a-SiO<sub>2</sub> with a surface OH coverage of 4.1 per nm², reaction [C5H13O2Si]* + Ru(tmm)(CO)3 → [C5H13O2Si]Ru(tmm)(CO)2* + CO (Ru(tmm)(CO)3 = tricarbonyl(trimethylenemethane)ruthenium) at a full inhibitor layer of trimethoxy(propyl)silane (bound by Si(nPr)(OMe)3 + H* → SiC5H13O2* + CH4O; 2.8 per nm²), 1.45 nm² surface unit cell, gas-phase pressure of 10 Pa; transition-state theory on ωB97M-V//r2SCAN+rVV10 (remark: not checked against measurements; one patch of a glass that a learned potential made; the separated products may be too high; the slab has a lower form; with estimated vibrations); Arrhenius activation energy of desorption of the gaseous product (250 °C) 0.19 eV; log10 of the rate constant of desorption of the gaseous product in s⁻¹ (250 °C) 11.6